First-principles data

Q: What does r2SCAN+rVV10//rev-vdW-DF2 give for Hf(NH₃)I(ads) → Hf(NH₂)I(ads) + H(ads) on HfN(100) with mixed Hf/N termination (remark: the same calculation in rev-vdW-DF2 missed its lab check; the barrier may be too low, as DFT didn't follow the whole path)?
A: The E_TS − E_IS, with the adsorbed reactant as initial state is 0.48 eV.

Q: What does RPBE//rev-vdW-DF2 give for the reaction HI* → H* + I* on Rh(111) precovered with 1.9 (MeCp) per nm² (A = 1.57 nm²) (remark: a bond is so stretched that an adsorbate may be little more than its pieces; includes a transfer of charge that depends on the cell, and is probably overstated; the saddle is mainly another motion than the bond's breaking)?
A: The E_TS − E_IS, with the adsorbed reactant as initial state is 0.15 eV.